{"formula": "low-density a-InGaZnO4 (5.53 g/cm³) with interstitial H", "case": "charge: -1, geometry: hydroxyl, O–Ga: 1.93 Å, O–In: 2.22 Å, H to next O: 2.03 Å", "xc": "r²SCAN", "remark": "a learned potential made the glass; this method's wavenumbers just missed their lab check", "harmonic O-H stretch wavenumber [cm-1]": 3573, "O-H bond length [Å]": 0.974, "Bader charge of H [e]": 0.60}